Computed values

compound  space group  system  functional  result
Cd₃SSe₂  P3m1  uniaxially strained by +3.6% along [0001], zero transverse strain  PBE0@PBE  computed E_g (direct) 1.993 eV
Cu₄Zn₂SiGeS₈  C2  ε_[010] = +3%, uniaxial  r²SCAN  conduction-band effective mass 0.25 mₑ
ScBiO₄  Cmmm  pressure: 4 GPa  DSH  computed band gap 3.0 eV
WRe₂S₂Se₄  P3m1  -  rev-vdW-DF2  heat of formation -0.4 eV atom⁻¹